Calculated properties

- amorphous SiCN:H with a hydrogen content of 39 at.% (simulation cell Si36N22C28H54), reaction Si-CH3 + HBr → Si-Br + CH4 of one molecule with one Si-CH3 bond, at one 1.87 Å bond picked for a low product, with the attacked Si bonded to 2 N and 2 C, and the leaving C to 3 H and 1 Si at angles of 110°, 111° and 113° to the bond: r2SCAN on r2SCAN+rVV10 geometries (remark: barely checked against measurements; the glass is a bond-switching model; probably about 0.2 eV too low, to judge by coupled cluster on molecules) energy of the transition state with respect to the separated reactants (free molecule and glass) 1.15 eV, activation energy E_a from the lowest-energy pre-reaction state at the bond 0.51 eV
- F-doped Σ5 (001) twist grain boundary in fcc Ir, substituting on the most open Ir site, one solute atom per 0.74 nm²: DFT (r2SCAN) (remark: this method missed its lab check) impurity segregation energy with respect to the substitutional position in bulk Ir (negative = attractive) -0.97 eV
- beta-N4Si3, interstitial Ta (Ta_{i}), charge +3, spin 1, about S6 symmetry, nucleus: Si with 4 N at 1.73 to 1.75 Å, 5.77 Å from the atom with the most spin, mean of 6 alike: DD-PBE0 on HSE06 geometries Voronoi spin population of the atom 0.000 electrons
- V(111)/Pca2_1-Hf0.5Zr0.5O2(111)/V(111) junction in short circuit, 6 cation planes thick, ordered alloy, bcc V strained to fit the film, abrupt single-domain model, polarization counted from cubic fluorite: RPBE on r2SCAN+rVV10 geometries (remark: not checked against measurements; an electrode reconstructed) out-of-plane internal field E_int in the film (positive if parallel to the polarization) 1.2 MV/cm
- interstitial O in amorphous In-Ga-Zn oxide (In:Ga:Zn = 3:1:1), at a site where it rests at charge 0 as a peroxide ion, with O bonded to Zn at 2.01 Å, Zn at 2.01 Å, Zn at 2.09 Å, and O bonded to Zn at 1.95 Å, In at 2.42 Å, Zn at 2.46 Å, Fermi level at the conduction band minimum, against ½O2: HSE06 (relaxed in HSE06) (remark: a learned potential made the glass; not checked against measurements, and a related check on crystals missed; one site in one model) E^f (q = 0) 1.04 eV, E^f (q = -1) 0.64 eV, E^f (q = -2) -0.57 eV
- [Ni(H2O)6]²⁺(aq) + C2H3N(aq) ⇌ [Ni(C2H3N)(H2O)5]²⁺(aq) + H2O, ligand, in any protonation state: acetonitrile: LC-ωPBE-D3(BJ)/SMD//B3LYP-D4 with no outer waters (remark: the same calculation in ωB97M-V/SMD missed its lab check; the method's mean absolute error on like measurements is 8.8 log units) log10 of the stability constant at 25 °C 1.1
- Cu replacing Mo at the coincidence heterointerface of the tetragonal polymorph of MoSi2, (110) face, and the Ti-terminated (111) face of TiN, one solute atom per 0.71 nm², matched at 4:9 surface cells, rotated by 0.1°, TiN strained by 0.9% and 0.6%: DFT (r2SCAN) (remark: not checked against measurements; an idealized interface, with no sites tried inside the TiN; the conductor would break within itself first) ΔE_FS of a substitutional solute, bulk MoSi2 site to MoSi2 fracture surface (negative if bound) -3.07 eV
- dissociation of adsorbed SiBr2I into SiBr2* and I* on Si-terminated NbSi2(10-12): rev-vdW-DF2 (remark: this method missed its lab check) activation energy (E_a) relative to the adsorbed reactant state 0.07 eV